Crystal	Symmetry	Case	Functional	Remark	Result
low-density a-InGaZnO$_4$ model with ρ = 5.53 g·cm⁻³	-	O atom (bonded to 4 In; 3.21 Å from the defect) at an O vacancy holding two H (charge 0; as two H on metals; the missing O was bonded to 2 In, 1 Ga and 1 Zn; nearest metals Ga at 1.7 Å, Zn at 2.1 Å, In at 2.5 Å, In at 2.8 Å and Ga at 2.9 Å)	r²SCAN	not checked against measurements; a learned potential made the glass; with the core hole its sign may differ	initial-state O 1s binding-energy shift (relative to its element's mean in the defect-free film) -0.13 eV; initial-state O 1s binding-energy shift (relative to the same atom without the defect) -0.06 eV
alpha-quartz silica	-	Va$_{O}$, total spin moment of 1 μB in the +1 charge state and 0 μB in the 0 charge state, with a metastable structure in the 0 charge state	HISS	one charge is never the lowest (negative U); this method missed its lab check	transition level above valence band (+1/0) 5.82 eV; transition level below conduction band (+1/0) 3.15 eV
wurtzite BeO	P63mc	B on O's site	r²SCAN	this charge state isn't settled	distance from the B atom to its nearest neighbour, Be (charge -1) 1.76 Å; displacement of the B atom from the lattice site (charge -1) 0.03 Å; distance from the B atom to its nearest neighbour, Be (charge -2) 1.72 Å; displacement of the B atom from the lattice site (charge -2) 0.07 Å; distance from the B atom to its nearest neighbour, Be (charge -3) 1.69 Å; displacement of the B atom from the lattice site (charge -3) 0.22 Å
isolated slab with 4 metal-atom layers built from bulk P21/c Hf$_{0.5}$Zr$_{0.5}$O$_2$ in the (011) orientation	-	alternating Hf and Zr planes, bare surfaces	one-shot HSE06 on r2SCAN+rVV10 orbitals and geometries	not checked against measurements; the k-mesh can miss a band edge	ionisation energy (mean of both faces) 7.18 eV; electron affinity (mean of both faces) 1.68 eV; calculated band gap (counting any surface states) 5.5 eV
gaseous IrCl(NH2)	-	name: amidochloroiridium	r2SCAN-D4//ωB97X-D3(BJ)	not checked against measurements	anion vertical detachment energy 2.26 eV
gaseous GeCl2(NMe2)2⁻	-	doublet, anion of: dichlorobis(dimethylamino)germane	ωB97X-D3(BJ)	-	zero-point energy 4.534 eV
SiHCl3 adsorbed on bare Ru(0001)	-	coverage 0.99 per nm², intact	rev-vdW-DF2	at best metastable, as a reacted form is lower in r2SCAN+rVV10	shortest bond from adsorbate Cl to surface Ru 2.68 Å
splitting of surface-bound TaI into adsorbed tantalum and iodine atoms on Si-terminated TaSi$_2$(10$\bar{1}$2)	-	-	rev-vdW-DF2	the surface itself rearranges	Ta-I distance in the transition state (breaking bond) 3.98 Å; magnitude of the transition state's imaginary frequency (rigid slab) 38 cm-1; net Bader charge on the adsorbate in the transition state 0.05 e; zero-point correction to the forward barrier -0.01 eV
interstitial H defect in the near-interface region of model 2 of the SiO$_2$/Si(001) stack	-	5.3 Å deep in the amorphous SiO$_2$ measured from interface #1, number of bonds: 1 to O for charge +1 e, 1 to Si for charge -1 e	r²SCAN	one site in one model; one charge is only metastable; the same calculation in HSE06 missed its lab check	transition level above valence band of Si (+1/0) 1.06 eV
the aqueous half-reaction [RuO4]⁻ + H2O + H⁺ + e⁻ ⇌ [RuO3(OH)(H2O)]⁻	-	-	ωB97M-V/SMD//B3LYP-D4 with 12 explicit outer waters	the method's mean absolute error on like measurements is 0.19 V	standard reduction potential vs SHE 1.65 V
zinc-blende boron phosphide	F$\bar{4}$3m, #216	H$_{i}$, defect charge -1, concentration 1e20 cm⁻³, carrier-phonon scattering not included	PBEsol (partly with r2SCAN force constants) + T-matrix and Boltzmann transport	the same calculation in r2SCAN missed its lab check on dopants that give free carriers; from a small supercell, whose images affect the defect strongly	lattice thermal conductivity at 300 K (with only the defect's force-constant change, as if it had no mass) 321 W/(m K)
ferroelectric lithium tantalate	-	P$_{i}$, chemical potentials referenced to the elemental phases	rev-vdW-DF2 with HSE06 band edges	a lower state may be missing; an unsure finite-size correction; not checked against measurements	formation energy with Fermi level in mid gap -0.68 eV; most stable charge with Fermi level in mid gap 5 e
gaseous Mo(CO)5(PMe3)	-	name: pentacarbonyl(trimethylphosphine)molybdenum	ωB97M-V//ωB97X-D3(BJ)	more diffuse functions might bind the anion more; the ion is at best metastable	C 2p share of the extra electron's orbital in the relaxed anion 56 %; O 2p share of the extra electron's orbital in the relaxed anion 23 %; P 3s share of the extra electron's orbital in the relaxed anion 6 %; share of the extra electron's orbital in the relaxed anion that lies outside the free atoms' occupied shells 10 %; root-mean-square radius of the extra electron's orbital in the relaxed anion 3.0 Å
rhodium aluminide	Pm$\bar{3}$m, #221	Rh lattice sites left vacant at random, mean over directions with stationary atoms, defect-to-lattice-site ratio 6.1:100, or 12% of the rhodium positions	PBEsol + Kubo-Greenwood	not checked against measurements	residual resistivity 69.5 μΩ cm; residual resistivity per defect concentration 11 μΩ cm per % of sites
clean Pt(111) surface	-	one impact of a neutral 6.8 eV Xe atom, at peak projectile force in an impact at 45° to the surface normal on a slab at 0 K, incoming line at perpendicular distances of 1.34 and 1.03 Å from two uppermost Pt atoms	PBEsol on r2SCAN geometries	not checked against measurements; one trajectory, not a mean	potential energy (relative to the slab at rest and the projectile far away) 2.28 eV
ditantalum silicide	I4/mcm, #140	antisite mixing between the sublattices, long-range order parameter S = 0.74, with 1 fully ordered and 0 fully disordered	r2SCAN on PBEsol geometries	-	rough share of the projected density of states at the Fermi level (on Ta) 98 %; rough share of the projected density of states at the Fermi level (on Si) 2 %
loss of one H atom from adsorbed CH$_3$N(CH$_2$)CHCHNCH$_3$ to the Co/Si-terminated CoSi(100) surface, leaving CH$_3$N(CH)CHCHNCH$_3$* and H*	-	-	optB88-vdW//rev-vdW-DF2	not checked against measurements	reaction energy (each species adsorbed separately) 0.18 eV
third transition state in the aqueous cleavage of the Si-O bond of Si(NHSiH3)2(OH)-OSiH3 (a cluster model of silicon oxynitride) by HF with H3O⁺	-	3 further explicit waters, etchant at 1 mol/L, its parts already together, associative path; at this point: Si-O forms	B3LYP-D4/C-PCM	-	Si-O distance (bond to the leaving group) 1.648 Å; magnitude of the imaginary frequency 70 cm-1; Si-O distance (forming bond) 2.736 Å; angle between the forming bond and the bond to the leaving group 171 degrees
hydrogenated silicon nitride glass (SiN:H, H atomic fraction 20%) represented by Si$_{44}$N$_{62}$H$_{26}$	-	reaction Si-H + HBr → Si-Br + H2 of one molecule with one Si-H bond, for one 1.48 Å bond picked to give a low-energy transition state, where H bonded to 1 Si is displaced from a four-coordinate Si (H at 1.48 Å, N at 1.72, 1.73 and 1.75 Å)	r2SCAN on r2SCAN+rVV10 geometries	the same calculation in r2SCAN+rVV10 missed its lab check on reaction energies; the glass is a bond-switching model	reaction energy (from the free gas and the empty glass, with the by-product removed to the gas, negative if favourable) -0.57 eV
solid C3H6F5NOSi (SMILES C[N+]1(C)O[Si-]1(F)(F)C(F)(F)F)	-	molecular solid, orthorhombic Pnma, 4 formula units per unit cell	PBE0-D4//rev-vdW-DF2	the same calculation in rev-vdW-DF2 missed its lab check on differences between like compounds; melting and decomposition are ignored; the molecule's bonding changes as it leaves the crystal	log10 of the vapor pressure in Pa (-50 °C) 0.4; log10 of the vapor pressure in Pa (0 °C) 3.0; log10 of the vapor pressure in Pa (25 °C) 4.0; log10 of the vapor pressure in Pa (50 °C) 4.8; sublimation temperature at a vapor pressure of 1 Torr 254 K
Si$_{28}$B$_{24}$N$_{54}$C$_8$H$_{10}$ model of amorphous SiBCN with 8 at.% hydrogen	-	one HF molecule, diffusion bottleneck in a single cell, its center 2.46 Å from the closest atom of the guest-free glass, closest contact d(H–C) = 1.97 Å	rev-vdW-DF2 on r2SCAN+rVV10 geometries	not checked against measurements; the glass is a bond-switching model; for the intact gas, which may also react with the glass; the gas reacts beyond the saddle	barrier to permeation (highest point of the easiest path through the glass, relative to the free gas) -0.09 eV; barrier to diffusion (highest point of the easiest path through the glass, relative to the lowest site) 0.71 eV
gas-phase negative ion formation via e⁻ + NbO$_2$Br → NbOBr⁻ + O	-	-	CCSD(T)//ωB97X-D3(BJ)	not checked against measurements; some of this molecule's thresholds have a large triples correction	thermochemical threshold energy at 0 K 5.09 eV
regular Si-Si bond with added 2 H near the interface of Si4O5N2 on Si(001)	-	located in Si, interface 1 at a distance of 1.0 Å	HSE	one site in one model; this method missed its lab check	transition level above valence band of Si (+2/0) 0.01 eV
BaPbZn	P6$_3$/mmc, #194	geometry optimized at the r²SCAN level	r²SCAN	-	ballistic conductance per area (across the (0001) plane) 0.0367 ×10¹⁵ S/m²; ballistic conductance per area (across the (10-10) plane) 0.0679 ×10¹⁵ S/m²; ballistic conductance per area (across the (11-20) plane) 0.0687 ×10¹⁵ S/m²; ballistic conductance per area (across the (10-11) plane) 0.0649 ×10¹⁵ S/m²
hydrogen-passivated Si(100)-2×1 surface with one hydrogen atom on each dimer atom	-	etch step H2O2(g) → H2O (near the surface, with no covalent bond to it) + O (on the site's own Si and its neighbour Si), with the surface's Si-Si parted (the first reaction of H2O2 near the Si-O back bond of (*O)(*Si)(*SiH)SiH; O inserted in one of its back bonds), A$_{cell}$ = 1.18 nm²	rev-vdW-DF2//r2SCAN+rVV10	not checked against measurements	adsorption energy before reaction (negative if bound) -0.33 eV; reaction energy (from the separated reactants to the product) -5.46 eV
dissociation of adsorbed cyclo[C(O)CH$_2$CH$_2$CHCHCH$_2$CH$_2$CH] into cyclo[C(O)CH$_2$CHCHCHCH$_2$CH$_2$CH]* and H* on Cu(111)	-	-	optB88-vdW//rev-vdW-DF2	the same calculation in rev-vdW-DF2 missed its lab check	activation barrier from the adsorbed reactant 1.18 eV
pair of neutral Rh and In atoms in vacuum	-	lowest electronic state found, relative to the separated-atom limit	scalar-relativistic Hartree-Fock	not checked against measurements	interaction energy (1.4 Å apart) 47.63 eV; interaction energy (1.5 Å apart) 31.43 eV; interaction energy (1.6 Å apart) 20.76 eV; interaction energy (1.8 Å apart) 8.726 eV; interaction energy (2 Å apart) 3.384 eV; interaction energy (2.2 Å apart) 1.234 eV
amorphous phase of In-Ga-Zn-O with 5:1:6 cation stoichiometry	-	Zn atom (bonded to 4 O; 3.18 Å from the defect) at an O vacancy holding two H (charge +2; as one H on metal and a hydroxyl; the missing O was bonded to 3 In; nearest metals In at 2.0 Å, In at 2.3 Å, In at 2.6 Å, In at 2.9 Å and In at 3.3 Å)	r²SCAN	such values missed their lab check; a learned potential made the glass	quadrupole coupling C_Q of ⁶⁷Zn -10.2 MHz; field-gradient asymmetry η 0.36
the gas-phase dissociative electron attachment e⁻ + InCl2(NEtMe) → InCl(NEtMe)⁻ + Cl	-	-	B2GP-PLYP-D3(BJ)//ωB97X-D3(BJ)	not checked against measurements	thermochemical threshold energy at 0 K 1.14 eV
Pca2₁ HfO$_2$ with Zr on 50% of cation sites, the dopants filling neighbouring cation planes one after another along b	-	cell and ions relaxed to zero stress, Hf$_{16}$Zr$_{16}$O$_{64}$ cell, single-domain state, 1 along the long axis, 3 along P measured from the fluorite phase	r²SCAN	not checked against measurements	elastic constant C11 373 GPa; elastic constant C22 404 GPa; elastic constant C33 396 GPa; elastic constant C23 130 GPa; elastic constant C13 108 GPa; elastic constant C12 143 GPa
amorphous In-Ga oxide (In:Ga = 1:5)	-	Ga atom (bonded to 4 O; 2.65 Å from the defect) at an O vacancy holding one H (charge +1; as H on metal; the missing O was bonded to 3 Ga; nearest metals Ga at 2.0 Å, Ga at 2.2 Å, Ga at 2.7 Å, Ga at 3.0 Å and Ga at 3.3 Å)	LAK on r2SCAN geometries	such values missed their lab check; a learned potential made the glass; includes a lasting rearrangement of the glass; the sign means little, as η is near 1	quadrupole coupling C_Q of ⁷¹Ga -14.3 MHz
Si-doped monoclinic ZrO$_2$ (P21/c) with 6.25% of cation sites substituted	-	in-plane lattice fixed to the polar phase's (001) plane at +2% biaxial strain, most stable orientation of this phase, one Zr$_{30}$Si$_2$O$_{64}$ special quasirandom structure	GGA-PBEsol	not checked against measurements	mean static permittivity (at fixed strain) 19.8; static permittivity normal to the film (at fixed strain, with its long axis in the film's plane and its twofold axis in the film's plane) 21.9; mean optical permittivity 5.18; lowest principal static permittivity (at fixed strain) 17.2; middle principal static permittivity (at fixed strain) 20.2; highest principal static permittivity (at fixed strain) 22.0